DFT results

Task: estimate the rev-vdW-DF2 result for SiI₂* on Si-terminated TaSi₂(10-12) (remark: some starts fell apart, so it may be short-lived).
Answer: shortest bond from adsorbate I to surface Ta 3.00 Å, shortest bond from adsorbate Si to surface Si 2.41 Å, shortest bond from adsorbate Si to surface Ta 2.52 Å and longest I-Si bond length within the adsorbate 2.69 Å